DFT results

HSE06-D3//r2SCAN+rVV10 run on EtSH adsorbed on bare β-Ga2O3(010), coverage 0.73 per nm², intact (remark: not checked against measurements; the surface is metastable, as it has a lower form; at best metastable, as a reacted form is lower in r2SCAN+rVV10) finished: ΔE_ads (negative means binding) = -1.68 eV
HSE06-D3//r2SCAN+rVV10 run on adsorption system of NH3 on hydroxylated Y2O3(111) (bixbyite), 3.1 bridging OH nm^-2, coverage 0.52 per nm², intact (remark: not checked against measurements; a bond of the surface opens) finished: ΔE_ads (negative means binding) = -0.92 eV
r2SCAN+rVV10 run on atomic O adsorbed on hydroxylated wurtzite ZnO(10-10), with 3.0 terminal OH, 3.0 bridging OH and 3.0 H2O per nm², coverage 0.75 per nm², reacted: O2H (with OH from the surface, on Zn) (remark: not checked against measurements; other products may be lower) finished: adsorption energy of the reacted state relative to the gas-phase molecule (negative if exothermic) = -1.87 eV
r2SCAN-D4//rev-vdW-DF2 run on solid Al(C7H19Si2)2(C5H11Si) (C7H19Si2 has SMILES C[Si](C)(C)[CH-][Si](C)(C)C, C5H11Si has SMILES [CH-]=C[Si](C)(C)C), molecular crystal, space group P-1, 2 formula units per primitive cell (remark: the same calculation in rev-vdW-DF2 missed its lab check on differences between like compounds) finished: ΔE_sub (static, no vibrations) = 117.3 kJ/mol, enthalpy of sublimation at 298 K, estimated as the static sublimation energy minus 2RT = 112.4 kJ/mol, change in D4 dispersion energy on sublimation (static, gas minus crystal) = 92.0 kJ/mol
r2SCAN+rVV10 on rescaled rev-vdW-DF2 geometries run on NiSi(111) slab with one B atom substituted at the Ni site 1.7 Å below its Ni/Si-terminated surface, axes b < a < c, B relaxes off the site (remark: the same calculation in rev-vdW-DF2 missed its lab check on pure metals) finished: substitution energy ΔE_sub (B source: BH3 gas minus 3/2 H2, Ni sink: bulk ferromagnetic Ni) = 0.66 eV, segregation energy relative to the equivalent site 4.0 Å below the surface (negative if this site is favored) = -0.98 eV
HSE06 (partly with r2SCAN force constants) + T-matrix and Boltzmann transport run on zinc-blende InP in F-43m, I on P's site, charge +2, no free-carrier scattering, 1e20 defects/cm³ (remark: the same calculation in r2SCAN missed its lab check on dopants that give free carriers; the defect's scattering is probably a little low) finished: average inverse phonon lifetime due to defects at 0.5 THz = 0.10 ns⁻¹, average inverse phonon lifetime due to defects at 1 THz = 4.0 ns⁻¹, average inverse phonon lifetime due to defects at 1.5 THz = 100 ns⁻¹, average inverse phonon lifetime due to defects at 2 THz = 66 ns⁻¹, average inverse phonon lifetime due to defects at 3 THz = 69 ns⁻¹
RPBE run on a Ga dangling bond (backed by three N) near the interface of Al2O3 on Al0.25Ga0.75N(0001), 0.9 Å into the Al0.25Ga0.75N from interface 1, the Ga face, (0001), of Al0.25Ga0.75N against Al2O3, total charge 0, reaction: Ga• + H2O → Ga-OH + H (remark: one path at one site in one model; the released atom ends up bonded, not free; not checked against measurements) finished: backward barrier = 0.36 eV
rev-vdW-DF2 run on SiF2I adsorbate on the Co/Si-terminated CoSi(100) facet finished: d_min(Si–Co), adsorbate Si to surface Co = 2.19 angstrom, d_min(I–Co), adsorbate I to surface Co = 2.63 angstrom, length of the F–Si bond in the adsorbed state = 1.61 angstrom, length of the Si–I bond in the adsorbed state = 2.81 angstrom
r2SCAN+rVV10 run on bare Mo(110), reaction Mo(CO)6 → Mo(CO)5* + CO* at a full inhibitor layer of pivalic acid (bound by tBuCOOH → C5H9O* + O* + ½ H2; 2.6 per nm²), less one molecule per cell,, 1.54 nm² cell finished: Bader charge of the reacting C atom at the transition state = 0.09 e
HSE06 ΔSCF on r2SCAN+rVV10 geometries run on bare Si(100), with buckled dimers (p(2×2)), surface Si atom (bonded to 3 Si, and to O of the adsorbate; 0.4 Å below the adsorbate-free surface's top heavy atom) beside intact adsorbed SiMe3(OH), coverage 0.85 per nm² (remark: its lab check passed, but had no case like this; at best metastable, as a reacted form is lower) finished: Si 2p3/2 binding energy (referenced to the vacuum level of the adsorbate-free surface, calibrated to one measured line) = 105.32 eV, XPS chemical shift of Si 2p3/2 from the substrate component = 1.02 eV
LAK on r2SCAN geometries run on amorphous InGaZnO4, O atom (bonded to 2 In, 1 Ga and 1 Zn; 3.30 Å from the defect) at an O vacancy holding one H (charge -1; as H on metal; the missing O was bonded to 1 Ga and 3 Zn; nearest metals Zn at 1.8 Å, Zn at 1.9 Å, Zn at 2.0 Å, Ga at 3.0 Å and In at 3.3 Å) (remark: such values missed their lab check; a learned potential made the glass; it may ionize in a larger cell; metals trap two of the electrons, and in HSE06 such forms are almost never as stable as charge +1) finished: NQCC C_Q for ¹⁷O = 1.56 MHz
r2SCAN meta-GGA run on Ce-substituted Pca2₁ ZrO2, 12.5% of cation sites, stress-free, one quasi-random Zr28Ce4O64 cell finished: a = 5.323 angstrom, cell length b = 5.123 angstrom, c-axis lattice parameter = 5.155 angstrom
PBEsol ΔSCF on HSE06 geometries run on In2O3(001) (bixbyite, Ia-3) with an amorphous Al2O3 overlayer, Al atom (bonded to 4 O at 1.75 to 1.81 Å; 2.1 Å from the defect's centre; 2.0 Å into the amorphous Al2O3 from the interface) at an O vacancy (charge +2; 1.2 Å into the amorphous Al2O3 from the interface) in a stack (remark: atoms' shifts narrowly missed their lab check; one small model of the interface; the frozen core made Al's shifts 12% off in test molecules) finished: screening part of the defect-induced Al 2p core-level shift (same atom, with vs. without the defect) = 0.04 eV
B2GP-PLYP-D3(BJ)//ωB97X-D3(BJ) run on gaseous CoO(OH)⁺, quartet, cation of: hydroxooxocobalt (remark: the doublet is spin-contaminated, so the true gap may differ much; a ground state's spin is unsure) finished: E_el(doublet) − E_el(quartet) = 0.54 eV
RPBE + transition-state theory with a kT/h prefactor run on an O vacancy near the interface of SiO2 on Si(001), 0.0 Å into the Si from interface 1, total charge 0, reaction: Si-Si + HF → Si-F + H-Si (remark: one path at one site in one model; an end point may not be fully relaxed; more than one step, with one saddle converged; the path dips below its start; the reactants have a lower arrangement; not checked against measurements) finished: log10(k_f/s⁻¹) with zero-point energy correction at 125 °C = -4.1, log10(k_f/s⁻¹) with zero-point energy correction at 400 °C = 3.1
rev-vdW-DF2 run on Al(CH3CH(CH2)CH3)3 adsorbed on Al-terminated Al3Ta(110) (remark: some starts fell apart, so it may be short-lived) finished: change in zero-point energy upon adsorption = 0.01 eV, net charge of the adsorbed species by Bader analysis = -0.55 e, adsorption-induced work function change at a coverage of one adsorbate per 1.86 nm² = -0.18 eV, highest unscaled harmonic adsorbate frequency ω_max = 3014 cm⁻¹